First-principles data

At the r2SCAN+rVV10 level, CaYbAsBr (space group R3m, No. 160) shows an unscreened intraband plasma energy of 0.60 eV, a smallest eigenvalue of the unscreened plasma frequency tensor of 0.55 eV, a lowest bulk plasmon energy of 12.91 eV, a solar energy absorption of an opaque layer of 78 %, a visible transmittance T_vis at a film thickness of 10 nm of 72 % and a spectral width of the hyperbolic regime of 0.00 eV.